compound; symmetry; system; method; result
YMnNi; No. 74; -; r²SCAN; "density ρ 6.58 g/cm3; E_compound − E_competing phases 38 meV/atom; atomization energy per atom 4.23 eV atom⁻¹; D(EF) 0.55 per eV per atom"
LaCuSiTe₄; No. 125; -; r2SCAN+rVV10; "density ρ 5.83 g/cm3; E_compound − E_competing phases 60 meV/atom; atomization energy per atom 4.02 eV atom⁻¹"
Li₃Al₃H₄; No. 166; non-spin-polarized; r2SCAN+rVV10; "density ρ 1.71 g/cm3; atomization energy per atom 2.77 eV atom⁻¹; D(EF) 0.253 per eV per atom"
V11As12; R-3; -; r²SCAN; "density ρ 6.31 g/cm3; E_compound − E_competing phases 43 meV/atom; atomization energy per atom 4.32 eV atom⁻¹; D(EF) 0.46 per eV per atom"
Sc₃Zr₃IrSb₂; No. 189; -; GGA-PBEsol; "density ρ 7.23 g/cm3; E_compound − E_competing phases 43 meV/atom; D(EF) 1.41 per eV per atom"
Cu2MoO5; C2/m; -; r²SCAN; "density ρ 4.72 g/cm3; E_compound − E_competing phases 31 meV/atom; atomization energy per atom 4.85 eV atom⁻¹"
BaSn2Sb2; P63/mmc; -; r2SCAN+rVV10; "density ρ 6.06 g/cm3; E_compound − E_competing phases 24 meV/atom; atomization energy per atom 3.47 eV atom⁻¹; D(EF) 0.01 per eV per atom"
RbTlGe₂Te₃; No. 198; -; r2SCAN+rVV10; "density ρ 5.71 g/cm3; E_compound − E_competing phases 88 meV/atom; atomization energy per atom 3.02 eV atom⁻¹"